Calculated properties

When CaPd5 [P6/mmm, no. 191] is calculated with PBEsol + Boltzmann transport (remark: the same calculation in r2SCAN missed its lab check), the phonon-limited electrical resistivity along a at 373 K is 24.6 uOhm cm, the electron-phonon resistivity at 373 K along [001] is 17.9 uOhm cm and the directionally averaged electron-phonon resistivity at 373 K is 21.9 uOhm cm. When C54 titanium disilicide [Fddd, no. 70] (a shortest, b intermediate, c longest) is calculated with PBEsol + Boltzmann transport (remark: the same calculation in r2SCAN missed its lab check), the phonon-limited electrical resistivity along a at 373 K is 13.2 uOhm cm, the phonon-limited electrical resistivity along b at 373 K is 14.7 uOhm cm, the electron-phonon resistivity at 373 K along [001] is 15.0 uOhm cm and the directionally averaged electron-phonon resistivity at 373 K is 14.2 uOhm cm. When tetragonal tin monophosphide is calculated with r²SCAN + spin-orbit coupling + Boltzmann transport (remark: the same calculation in r2SCAN missed its lab check), the phonon-limited electrical resistivity along a at 373 K is 7.86 uOhm cm, the electron-phonon resistivity at 373 K along [001] is 61.4 uOhm cm and the directionally averaged electron-phonon resistivity at 373 K is 11.1 uOhm cm. We ran r²SCAN + Boltzmann transport on Cu3Sn [P63/mmc, no. 194] (remark: this method missed its lab check) and found that its phonon-limited electrical resistivity along a at 373 K is 9.63 uOhm cm, its electron-phonon resistivity at 373 K along [001] is 8.09 uOhm cm and its directionally averaged electron-phonon resistivity at 373 K is 9.06 uOhm cm. When alpha-molybdenum disilicide [I4/mmm, no. 139] is calculated with r²SCAN + spin-orbit coupling + Boltzmann transport (remark: the same calculation in r2SCAN missed its lab check), the phonon-limited electrical resistivity along a at 373 K is 24.9 uOhm cm, the electron-phonon resistivity at 373 K along [001] is 16.4 uOhm cm and the directionally averaged electron-phonon resistivity at 373 K is 21.3 uOhm cm. When delta-Ni2Al3 is calculated with PBEsol + Boltzmann transport (remark: the same calculation in r2SCAN missed its lab check), the phonon-limited electrical resistivity along a at 373 K is 6.09 uOhm cm, the electron-phonon resistivity at 373 K along [001] is 8.59 uOhm cm and the directionally averaged electron-phonon resistivity at 373 K is 6.75 uOhm cm. We ran PBEsol + Boltzmann transport on Pt2CuIn [P4/mmm, no. 123] (remark: the same calculation in r2SCAN missed its lab check) and found that its phonon-limited electrical resistivity along a at 373 K is 11.2 uOhm cm, its electron-phonon resistivity at 373 K along [001] is 6.84 uOhm cm and its directionally averaged electron-phonon resistivity at 373 K is 9.26 uOhm cm. We ran r²SCAN + Boltzmann transport on 211 MAX phase vanadium aluminum carbide (remark: this method missed its lab check) and found that its phonon-limited electrical resistivity along a at 373 K is 18.8 uOhm cm, its electron-phonon resistivity at 373 K along [001] is 82.0 uOhm cm and its directionally averaged electron-phonon resistivity at 373 K is 25.3 uOhm cm. We ran PBEsol + Boltzmann transport on h-Al2Ti (a < b setting) (remark: the same calculation in r2SCAN missed its lab check) and found that its phonon-limited electrical resistivity along a at 373 K is 17.9 uOhm cm, its phonon-limited electrical resistivity along b at 373 K is 25.4 uOhm cm, its electron-phonon resistivity at 373 K along [001] is 31.5 uOhm cm and its directionally averaged electron-phonon resistivity at 373 K is 23.6 uOhm cm. When YCo2Si2 [I4/mmm, no. 139] is calculated with PBEsol + Boltzmann transport (remark: the same calculation in r2SCAN missed its lab check), the phonon-limited electrical resistivity along a at 373 K is 23.1 uOhm cm, the electron-phonon resistivity at 373 K along [001] is 12.8 uOhm cm and the directionally averaged electron-phonon resistivity at 373 K is 18.2 uOhm cm. When B33 ZrAl is calculated with PBEsol + Boltzmann transport (remark: the same calculation in r2SCAN missed its lab check), the phonon-limited electrical resistivity along a at 373 K is 25.7 uOhm cm, the phonon-limited electrical resistivity along b at 373 K is 72.3 uOhm cm, the electron-phonon resistivity at 373 K along [001] is 59.5 uOhm cm and the directionally averaged electron-phonon resistivity at 373 K is 43.1 uOhm cm. We ran PBEsol + Boltzmann transport on B27-titanium monoboride (remark: the same calculation in r2SCAN missed its lab check) and found that its phonon-limited electrical resistivity along a at 373 K is 32.2 uOhm cm, its phonon-limited electrical resistivity along b at 373 K is 12.7 uOhm cm, its electron-phonon resistivity at 373 K along [001] is 28.4 uOhm cm and its directionally averaged electron-phonon resistivity at 373 K is 20.7 uOhm cm. When Nb3Be2 [P4/mbm, no. 127] is calculated with r²SCAN + spin-orbit coupling + Boltzmann transport (remark: the same calculation in r2SCAN missed its lab check; the mean free path is too short for Boltzmann transport to be reliable), the phonon-limited electrical resistivity along a at 373 K is 65.0 uOhm cm, the electron-phonon resistivity at 373 K along [001] is 38.0 uOhm cm and the directionally averaged electron-phonon resistivity at 373 K is 52.5 uOhm cm. We ran PBEsol + Boltzmann transport on CaRh2Ge2 [I4/mmm, no. 139] (remark: the same calculation in r2SCAN missed its lab check) and found that its phonon-limited electrical resistivity along a at 373 K is 22.2 uOhm cm, its electron-phonon resistivity at 373 K along [001] is 11.3 uOhm cm and its directionally averaged electron-phonon resistivity at 373 K is 16.8 uOhm cm. When β-molybdenum monoboride is calculated with PBEsol + Boltzmann transport (remark: the same calculation in r2SCAN missed its lab check), the phonon-limited electrical resistivity along a at 373 K is 20.3 uOhm cm, the phonon-limited electrical resistivity along b at 373 K is 16.0 uOhm cm, the electron-phonon resistivity at 373 K along [001] is 14.0 uOhm cm and the directionally averaged electron-phonon resistivity at 373 K is 16.4 uOhm cm. When MgAu2Ga [P63/mmc, no. 194] is calculated with r²SCAN + spin-orbit coupling + Boltzmann transport (remark: the same calculation in r2SCAN missed its lab check), the phonon-limited electrical resistivity along a at 373 K is 9.45 uOhm cm, the electron-phonon resistivity at 373 K along [001] is 26.5 uOhm cm and the directionally averaged electron-phonon resistivity at 373 K is 12.0 uOhm cm. When SrAg5 [P6/mmm] is calculated with r²SCAN + Boltzmann transport (remark: this method missed its lab check), the phonon-limited electrical resistivity along a at 373 K is 13.0 uOhm cm, the electron-phonon resistivity at 373 K along [001] is 5.83 uOhm cm and the directionally averaged electron-phonon resistivity at 373 K is 9.23 uOhm cm. We ran RPBE + Boltzmann transport on β-WB [Cmcm] (remark: the same calculation in r2SCAN missed its lab check) and found that its phonon-limited electrical resistivity along a at 373 K is 24.0 uOhm cm, its phonon-limited electrical resistivity along b at 373 K is 18.3 uOhm cm, its electron-phonon resistivity at 373 K along [001] is 17.0 uOhm cm and its directionally averaged electron-phonon resistivity at 373 K is 19.3 uOhm cm. When LuNi2Si2 [I4/mmm, no. 139] is calculated with r²SCAN + Boltzmann transport (remark: this method missed its lab check), the phonon-limited electrical resistivity along a at 373 K is 26.3 uOhm cm, the electron-phonon resistivity at 373 K along [001] is 14.5 uOhm cm and the directionally averaged electron-phonon resistivity at 373 K is 20.7 uOhm cm. When C14 Laves phase Mg2Cu3Si is calculated with RPBE + Boltzmann transport (remark: the same calculation in r2SCAN missed its lab check), the phonon-limited electrical resistivity along a at 373 K is 15.8 uOhm cm, the electron-phonon resistivity at 373 K along [001] is 6.89 uOhm cm and the directionally averaged electron-phonon resistivity at 373 K is 11.0 uOhm cm. We ran r²SCAN + spin-orbit coupling + Boltzmann transport on Re2C [P63/mmc, no. 194] (remark: the same calculation in r2SCAN missed its lab check) and found that its phonon-limited electrical resistivity along a at 373 K is 15.2 uOhm cm, its electron-phonon resistivity at 373 K along [001] is 6.27 uOhm cm and its directionally averaged electron-phonon resistivity at 373 K is 10.3 uOhm cm. When Y2Rh3Ge [R-3m, no. 166] is calculated with r²SCAN + Boltzmann transport (remark: this method missed its lab check), the phonon-limited electrical resistivity along a at 373 K is 51.3 uOhm cm, the electron-phonon resistivity at 373 K along [001] is 20.7 uOhm cm and the directionally averaged electron-phonon resistivity at 373 K is 34.4 uOhm cm.